At the HSE06+D3(BJ) level, WMoTa2S8 (P1) (remark: doubtful: the cells may differ in a second way, such as a distortion that only some of them made, so their differences needn't come from the stated change) shows an E_mix (ref. TaWS4 and TaMoS4, both Cm) of -6.438 meV/atom.